First-principles data

Q: What does r²SCAN give for FeHfSr2O6 (#225) (ferromagnetic)?
A: The E_f is -2.94 eV per atom.

Q: What does PBE give for MoFe2B4 (Immm) (+2.25% biaxial strain in the (100) plane) (remark: doubtful)?
A: The ΔE vs. the undeformed cell is 14.72 meV per atom.